First-principles data

Compound & Case & Functional & Remark & Quadrupole coupling C_Q of ¹⁷O [MHz] & Field-gradient asymmetry η \\
\hline
am-InGaZnO4 & O atom (bonded to 2 In and 1 Ga; 3.72 Å from the defect) at an O vacancy holding one H (charge +1; as H on metal; the missing O was bonded to 2 In, 1 Ga and 1 Zn; nearest metals In at 2.0 Å, Zn at 2.1 Å, Ga at 2.2 Å, In at 2.8 Å and Zn at 3.2 Å) & r2SCAN & such values missed their lab check; a learned potential made the glass & 5.45 & 0.35 \\